Compound  Case  Theory  Remark  Computed mean energy of the lowest majority-spin impurity band in the gap (above the valence band edge) [eV]  Computed bottom of the lowest majority-spin impurity band in the gap (above the valence band edge) [eV]  Computed top of the lowest majority-spin impurity band in the gap (above the valence band edge) [eV]  Filling of the lowest majority-spin impurity band in the gap [%]  Share on Te of the lowest majority-spin impurity band in the gap [%]  Share on Te's neighbors of the lowest majority-spin impurity band in the gap [%]
heavily tellurium-doped AlN (P63mc, 2.78% of the nitrogen replaced, 1.3×10²¹ dopant atoms/cm³)  periodic array of neutral dopants, at the undoped r2SCAN lattice, site symmetry m, no spin-orbit coupling  HSE06 on r2SCAN geometries  not checked against measurements; the valence band edge is ill-defined  0.31  0.21  0.58  100  46  8